DFT (LDA) gives the (110) face of white tin (elemental tin) (16.5-Å-thick slab) (remark: doubtful: the k-mesh, or the interpolation on it, may be too coarse) a DOS within ~0.2 eV of EF of 0.575 states/eV per atom.
DFT (PBEsol) predicts that the nickel palladium germanide NiPdGe2 in Pmn21 has a DOS within ~0.2 eV of EF of 0.272 states/eV per atom.
rev-vdW-DF2 gives SnGe3Se2S2 in Pm a calculated band-gap energy of 0.8 eV.
PBE+D3(BJ) predicts that a nanosheet of indium telluride In3Te4 in R-3m (layer number N = 1) has an average nearest-neighbor distance ⟨dNN⟩ of 2.937 angstrom, a distance between the outermost atomic planes of 10.62 angstrom and a cell parameter a of 4.259 angstrom.
LAK predicts that a neutral Sc vacancy (site 3 of 3) in Sc3InAlN5 in Imm2 (30-atom cell, from the pure elements) (remark: doubtful: it includes the strain energy of another functional's geometry) has a defect formation enthalpy ΔHf of 9.5 eV.
PBE+U predicts that HfTiSiGeO8 in I-4m2 has a hole conductivity effective mass (directional harmonic mean) of 2.268 m_0 and an excess enthalpy over a mechanical mixture of I-4m2 HfTiSi2O8 and I-4m2 HfTiGe2O8 of -3.712 meV/atom.
MACE-MPA-0 (machine-learned potential) predicts that a neutral S monovacancy (V_S) in Sn4SSeTe2 in P2/m (-1.5% biaxial strain in the (001) plane of the ordered structure, 32-atom supercell, referenced to the pure elements) has a defect formation enthalpy ΔHf of 1.5 eV.
MS2 gives the (110) rock-salt caesium chloride surface (9.7-Å-thick slab) a conduction band minimum below the vacuum level of 0.8 eV.